Calculated properties

ZnIn (space group C2/m) | SCAN | density of states within about 0.2 eV of the Fermi level 0.302 states/eV per atom
TaP (space group P63/mmc, hexagonal), at 5 GPa | PBE | density of states within about 0.2 eV of the Fermi level 0.342 states/eV per atom | mean Fermi velocity 3.869 10⁵ m/s
Cs2AgBiCl6 double perovskite (space group Fm-3m) | PBE0 | computed smallest direct gap 4.747 eV
Al5Ga2N7 (space group R3m, rhombohedral) | PBEsol | volume 10.7 Å³/atom
B1 InN | PBEsol | shear modulus (Hill average) 104.8 GPa | Young's modulus (Hill average) 263.2 GPa | energy relative to the wurtzite structure 163.5 meV/atom | Poisson's ratio (Hill average) 0.255 | longitudinal speed of sound in a polycrystal 6.123 km/s | transverse speed of sound in a polycrystal 3.510 km/s
ScNiBi (space group F-43m, cubic), on the lattice of ScNiSb | LDA | bulk modulus 155 GPa
AuBiF4 (space group Cmmm) | optB88-vdW | volume 19.2 Å³/atom
LaYLu2O6 (space group P-3m1, trigonal) | HSE06@PBE | computed band gap 5.09 eV
Li2VOsO6 (space group R3) | LAK (remark: doubtful: it includes the strain energy of another functional's geometry) | energy of formation -1.99 eV/atom
MnCoNi (space group P3m1), +1.5% biaxial strain in the (0001) plane | MACE-MPA-0 (machine-learned potential) | volume 11.2 Å³/atom
W | PBE | mean Fermi velocity 7.934 10⁵ m/s | shear modulus (Hill average) 148.3 GPa | Young's modulus (Hill average) 382.8 GPa | elastic constant C11 515.6 GPa | elastic constant C12 199.3 GPa | elastic constant C44 142.1 GPa; vs measured: shear modulus 160 GPa (isotropic-solid value), Young's modulus 400 GPa (bcc), C11 501 GPa (bcc, single crystal, 298 K), C12 204.5 GPa (single crystal, 298 K), C44 151 GPa (bcc, single crystal, 298 K)
TaNbO5 (space group Pm, monoclinic), +2% uniaxial strain along [001] | optB88-vdW (remark: doubtful) | hole mass (harmonic mean over directions) 2.206 m_e
IrCu6Al (space group R-3m, rhombohedral), -3% biaxial strain in the (0001) plane | LAK | density of states within about 0.2 eV of the Fermi level 0.472 states/eV per atom
Co3Al (space group P-3m1, trigonal), -2% uniaxial strain along [11-20] | MACE-MPA-0 (machine-learned potential) | energy relative to the unstrained cell 3.296 meV/atom | uniaxial stress, positive in tension -4.640 GPa
LiAsF6 (space group R-3, rhombohedral), -1.6% biaxial strain in the (0001) plane | r²SCAN (remark: doubtful: the pseudopotential, basis or grid may have caused an error) | energy relative to the unstrained cell 1.705 meV/atom | mean in-plane stress, positive in tension -0.747 GPa
BaSrO2 (space group P4/mmm) | PBEsol+D3(BJ) (remark: without LO-TO splitting) | top optical phonon 296 cm-1